Sc6Sb3As2Se in C2/m by r²SCAN -> electrons per atom (filled shells, Sc 3d) 1.8, band centre from the Fermi level (filled shells, Sc 3d) -2.75 eV, electrons per atom (filled shells, Sb 5s) 1.6, band centre from the Fermi level (filled shells, Sb 5s) -9.66 eV, electrons per atom (filled shells, Sb 5p) 4.0, band centre from the Fermi level (filled shells, Sb 5p) -2.75 eV
Au1 Sb3 Te4 Y8 in R-3m, rhombohedral by r2SCAN+rVV10 -> mean Bader basin volume (Y) 16.9 Å³, mean Bader basin volume (Au) 38.9 Å³, mean Bader basin volume (Sb) 41.4 Å³, mean Bader basin volume (Te) 41.5 Å³